DFT results

Compound & Case & Method & Smallest Sb-Ni spacing around the Sb solute [Å] & Smallest Sb-Si spacing around the Sb solute [Å] & Q$_{Bader}$(Sb solute) [e] & Antimony solute atomic volume from Voronoi analysis [Å^3] \\
\hline
Sb-for-Si substitution at the (011) twin interface in MnP-type NiSi & solute at its minimum-energy site, area per solute 0.66 nm² & DFT (r2SCAN) & 2.42 & 2.81 & 0.38 & 14.5 \\